Calculated properties

[r2SCAN+rVV10] Sr6Si2ON in Fm-3m: unscreened Drude plasma frequency ħω_p = 2.30 eV, ħω of the lowest plasmon = 5.71 eV, α_s (opaque sample) = 72 %, fraction of daylight transmitted by a 10-nm-thick film = 60 %, average interband contribution to Im(ε) in the 800–2500 nm range = 2.9
[r2SCAN] Au3SnSb2 (gold tin antimonide) in I4/mmm: unscreened Drude plasma frequency ħω_p = 7.89 eV, lowest principal unscreened plasma frequency = 3.81 eV, ħω of the lowest plasmon = 9.87 eV, Q_LSP (−ε′/ε″) at 633 nm = 1.3, α_s (opaque sample) = 17 %, fraction of daylight transmitted by a 10-nm-thick film = 15 %
[r2SCAN] VMo2Si (vanadium molybdenum silicide) in Ama2: unscreened Drude plasma frequency ħω_p = 4.27 eV, lowest principal unscreened plasma frequency = 4.08 eV, ħω of the lowest plasmon = 21.92 eV, α_s (opaque sample) = 38 %, fraction of daylight transmitted by a 10-nm-thick film = 12 %, width of the hyperbolic region = 0.00 eV
[r2SCAN] Ca3Pt6SiB2 in R-3m: unscreened Drude plasma frequency ħω_p = 4.22 eV, lowest principal unscreened plasma frequency = 3.73 eV, ħω of the lowest plasmon = 12.86 eV, Q_LSP (−ε′/ε″) at 633 nm = 0.48, α_s (opaque sample) = 40 %, fraction of daylight transmitted by a 10-nm-thick film = 36 %
[r2SCAN] Mg4AgZn3 in R-3m: unscreened Drude plasma frequency ħω_p = 8.11 eV, lowest principal unscreened plasma frequency = 7.87 eV, ħω of the lowest plasmon = 11.18 eV, Q_LSP (−ε′/ε″) at 633 nm = 2.7, α_s (opaque sample) = 15 %, fraction of daylight transmitted by a 10-nm-thick film = 23 %
[r2SCAN] Mg-Zn-Al compound Mg3Zn2Al in Fd-3m: unscreened Drude plasma frequency ħω_p = 4.83 eV, ħω of the lowest plasmon = 12.28 eV, Q_LSP (−ε′/ε″) at 633 nm = 1.1, α_s (opaque sample) = 19 %, fraction of daylight transmitted by a 10-nm-thick film = 13 %, average interband contribution to Im(ε) in the 800–2500 nm range = 79
[r2SCAN] Lu-Pd-Ga compound LuPdGa in Pnma: unscreened Drude plasma frequency ħω_p = 4.45 eV, lowest principal unscreened plasma frequency = 3.51 eV, ħω of the lowest plasmon = 14.02 eV, Q_LSP (−ε′/ε″) at 633 nm = 0.40, α_s (opaque sample) = 38 %, fraction of daylight transmitted by a 10-nm-thick film = 35 %
[r2SCAN] Y-Cu-Ag compound Y4CuAg3 in P4/mmm: unscreened Drude plasma frequency ħω_p = 4.74 eV, lowest principal unscreened plasma frequency = 4.49 eV, ħω of the lowest plasmon = 11.56 eV, Q_LSP (−ε′/ε″) at 633 nm = 0.60, α_s (opaque sample) = 38 %, fraction of daylight transmitted by a 10-nm-thick film = 52 %
[r2SCAN+U] NiAuO2 (nickel gold oxide) in R-3m: unscreened Drude plasma frequency ħω_p = 4.40 eV, lowest principal unscreened plasma frequency = 3.37 eV, ħω of the lowest plasmon = 1.82 eV, width of the transparency window above the plasmon = 0.00 eV, α_s (opaque sample) = 54 %, fraction of daylight transmitted by a 10-nm-thick film = 75 %
[r2SCAN] Sc4InC2S in P-6m2: unscreened Drude plasma frequency ħω_p = 3.13 eV, lowest principal unscreened plasma frequency = 0.16 eV, ħω of the lowest plasmon = 10.15 eV, α_s (opaque sample) = 57 %, fraction of daylight transmitted by a 10-nm-thick film = 38 %, width of the hyperbolic region = 0.33 eV
[r2SCAN] Ca3Rh4P4 (calcium rhodium phosphide) in I-43m: unscreened Drude plasma frequency ħω_p = 3.03 eV, ħω of the lowest plasmon = 16.23 eV, α_s (opaque sample) = 51 %, fraction of daylight transmitted by a 10-nm-thick film = 34 %, average interband contribution to Im(ε) in the 800–2500 nm range = 23
[r2SCAN] SrMn2Pt3 in P6/mmm: unscreened Drude plasma frequency ħω_p = 3.71 eV, lowest principal unscreened plasma frequency = 3.55 eV, Q_LSP (−ε′/ε″) at 633 nm = 0.14, α_s (opaque sample) = 41 %, fraction of daylight transmitted by a 10-nm-thick film = 24 %, width of the hyperbolic region = 0.00 eV
[r2SCAN] Ba3Rh4Si16 (barium rhodium silicide) in I4/mmm: unscreened Drude plasma frequency ħω_p = 3.48 eV, lowest principal unscreened plasma frequency = 2.51 eV, ħω of the lowest plasmon = 14.90 eV, Q_LSP (−ε′/ε″) at 633 nm = 0.07, α_s (opaque sample) = 41 %, fraction of daylight transmitted by a 10-nm-thick film = 28 %
[r2SCAN+rVV10] Ca-Au-Bi compound Ca3Au2Bi2 in Cmmm: unscreened Drude plasma frequency ħω_p = 4.97 eV, lowest principal unscreened plasma frequency = 3.54 eV, ħω of the lowest plasmon = 2.57 eV, width of the transparency window above the plasmon = 0.00 eV, α_s (opaque sample) = 43 %, fraction of daylight transmitted by a 10-nm-thick film = 32 %
[r2SCAN+rVV10] Tl5Mg3Br12 (thallium magnesium bromide) in P-62m: unscreened Drude plasma frequency ħω_p = 1.20 eV, lowest principal unscreened plasma frequency = 0.86 eV, ħω of the lowest plasmon = 0.71 eV, interband transition threshold = 0.84 eV, width of the transparency window above the plasmon = 0.13 eV, α_s (opaque sample) = 87 %
[r2SCAN] Mg-Ag-Ga compound Mg3Ag3Ga2 in P-62m: unscreened Drude plasma frequency ħω_p = 6.11 eV, lowest principal unscreened plasma frequency = 5.19 eV, ħω of the lowest plasmon = 10.22 eV, Q_LSP (−ε′/ε″) at 633 nm = 0.59, α_s (opaque sample) = 25 %, fraction of daylight transmitted by a 10-nm-thick film = 16 %
[r2SCAN+rVV10] Sr3Au4As2 in C2/m: unscreened Drude plasma frequency ħω_p = 3.55 eV, lowest principal unscreened plasma frequency = 0.63 eV, ħω of the lowest plasmon = 12.12 eV, α_s (opaque sample) = 56 %, fraction of daylight transmitted by a 10-nm-thick film = 28 %, width of the hyperbolic region = 0.71 eV
[r2SCAN] Yb-Ni-Al compound Yb4Ni6Al23 in C2/m: unscreened Drude plasma frequency ħω_p = 3.04 eV, lowest principal unscreened plasma frequency = 1.82 eV, ħω of the lowest plasmon = 15.93 eV, Q_LSP (−ε′/ε″) at 633 nm = 0.03, α_s (opaque sample) = 39 %, fraction of daylight transmitted by a 10-nm-thick film = 18 %
[r2SCAN] SrCu2Sb2 (strontium copper antimonide) in P4/nmm: unscreened Drude plasma frequency ħω_p = 4.70 eV, lowest principal unscreened plasma frequency = 2.50 eV, ħω of the lowest plasmon = 13.43 eV, α_s (opaque sample) = 49 %, fraction of daylight transmitted by a 10-nm-thick film = 34 %, width of the hyperbolic region = 0.54 eV
[r2SCAN] Sr2Rh7P6 (strontium rhodium phosphide) in P-42_1m: unscreened Drude plasma frequency ħω_p = 2.32 eV, lowest principal unscreened plasma frequency = 1.65 eV, ħω of the lowest plasmon = 17.79 eV, α_s (opaque sample) = 49 %, fraction of daylight transmitted by a 10-nm-thick film = 23 %, width of the hyperbolic region = 0.00 eV
[r2SCAN] Sc-Pt-Zn compound ScPt6Zn5 in Cmmm: unscreened Drude plasma frequency ħω_p = 5.67 eV, lowest principal unscreened plasma frequency = 4.53 eV, ħω of the lowest plasmon = 12.66 eV, Q_LSP (−ε′/ε″) at 633 nm = 0.00, α_s (opaque sample) = 39 %, fraction of daylight transmitted by a 10-nm-thick film = 25 %
[r2SCAN] Ta-Nb compound TaNb5 in Cmmm: unscreened Drude plasma frequency ħω_p = 8.25 eV, lowest principal unscreened plasma frequency = 7.83 eV, ħω of the lowest plasmon = 10.37 eV, Q_LSP (−ε′/ε″) at 633 nm = 0.11, α_s (opaque sample) = 31 %, fraction of daylight transmitted by a 10-nm-thick film = 25 %
[r2SCAN] Y-Ni-Sn compound YNi2Sn in P6_3/mmc: unscreened Drude plasma frequency ħω_p = 4.61 eV, lowest principal unscreened plasma frequency = 3.15 eV, ħω of the lowest plasmon = 14.05 eV, Q_LSP (−ε′/ε″) at 633 nm = 0.27, α_s (opaque sample) = 43 %, fraction of daylight transmitted by a 10-nm-thick film = 40 %
[r2SCAN] Ni3Si (nickel silicide) in I4/mmm: unscreened Drude plasma frequency ħω_p = 3.87 eV, lowest principal unscreened plasma frequency = 3.63 eV, ħω of the lowest plasmon = 19.84 eV, Q_LSP (−ε′/ε″) at 633 nm = 0.38, α_s (opaque sample) = 36 %, fraction of daylight transmitted by a 10-nm-thick film = 21 %
[r2SCAN] Ti-Pt-Zn compound TiPtZn in P-62m: unscreened Drude plasma frequency ħω_p = 2.96 eV, lowest principal unscreened plasma frequency = 2.42 eV, ħω of the lowest plasmon = 13.37 eV, Q_LSP (−ε′/ε″) at 633 nm = 0.01, α_s (opaque sample) = 43 %, fraction of daylight transmitted by a 10-nm-thick film = 20 %
[r2SCAN] YCoP (yttrium cobalt phosphide) in P6_3/mmc: unscreened Drude plasma frequency ħω_p = 3.86 eV, lowest principal unscreened plasma frequency = 1.64 eV, ħω of the lowest plasmon = 17.19 eV, Q_LSP (−ε′/ε″) at 633 nm = 0.45, α_s (opaque sample) = 45 %, fraction of daylight transmitted by a 10-nm-thick film = 44 %
[r2SCAN] La3AlC (lanthanum aluminum carbide) in Pm-3m: unscreened Drude plasma frequency ħω_p = 2.29 eV, ħω of the lowest plasmon = 7.35 eV, Q_LSP (−ε′/ε″) at 633 nm = 0.21, α_s (opaque sample) = 48 %, fraction of daylight transmitted by a 10-nm-thick film = 31 %, average interband contribution to Im(ε) in the 800–2500 nm range = 24
[r2SCAN] Cu2Si (copper silicide) in Cm: unscreened Drude plasma frequency ħω_p = 5.85 eV, lowest principal unscreened plasma frequency = 5.68 eV, ħω of the lowest plasmon = 17.79 eV, Q_LSP (−ε′/ε″) at 633 nm = 0.33, α_s (opaque sample) = 30 %, fraction of daylight transmitted by a 10-nm-thick film = 16 %
[r2SCAN] Y5GeS4 in I4/m: unscreened Drude plasma frequency ħω_p = 4.99 eV, lowest principal unscreened plasma frequency = 4.81 eV, ħω of the lowest plasmon = 1.80 eV, width of the transparency window above the plasmon = 0.00 eV, α_s (opaque sample) = 46 %, fraction of daylight transmitted by a 10-nm-thick film = 62 %
[r2SCAN] Mg5Ag3In in P63/mcm: unscreened Drude plasma frequency ħω_p = 6.08 eV, lowest principal unscreened plasma frequency = 5.94 eV, ħω of the lowest plasmon = 10.05 eV, Q_LSP (−ε′/ε″) at 633 nm = 1.6, α_s (opaque sample) = 17 %, fraction of daylight transmitted by a 10-nm-thick film = 21 %
[r2SCAN] Nb4Cr3Ru in Pmmm: unscreened Drude plasma frequency ħω_p = 5.52 eV, lowest principal unscreened plasma frequency = 5.01 eV, ħω of the lowest plasmon = 11.01 eV, α_s (opaque sample) = 38 %, fraction of daylight transmitted by a 10-nm-thick film = 12 %, width of the hyperbolic region = 0.00 eV
[r2SCAN] Pt-Zn-Ga compound PtZn8Ga2 in C2/m: unscreened Drude plasma frequency ħω_p = 6.03 eV, lowest principal unscreened plasma frequency = 4.77 eV, ħω of the lowest plasmon = 13.03 eV, Q_LSP (−ε′/ε″) at 633 nm = 0.67, α_s (opaque sample) = 24 %, fraction of daylight transmitted by a 10-nm-thick film = 13 %